First-principles data

1. wurtzite aluminium nitride, Hf atom occupying an Al lattice site complexed with a Hf atom occupying an Al lattice site, charge +1, spin 1/2, about Cs symmetry, nucleus: Al with 4 N at 1.88 to 1.89 Å, 3.19 Å from the atom with the most spin, mean of 2 alike: HSE06 quadrupole coupling constant CQ(²⁷Al) 2.56 MHz, asymmetry parameter of the electric-field-gradient (EFG) tensor 0.08, spin density integrated over the atom's Voronoi cell 0.004 electrons, atomic s spin population ρs (PAW sphere) 0.002 electrons, spin-up minus spin-down p occupation in the atom's PAW sphere 0.002 electrons
2. α-aluminum(III) oxide (R-3c), La atom occupying an Al lattice site complexed with a vacant O site, charge +1, spin 1/2, about C1 symmetry, nucleus: Al with 5 O at 1.81 to 1.96 Å, with the most spin: DD-PBE0 on HSE06 geometries quadrupole coupling constant CQ(²⁷Al) 2.82 MHz, spin density integrated over the atom's Voronoi cell 0.261 electrons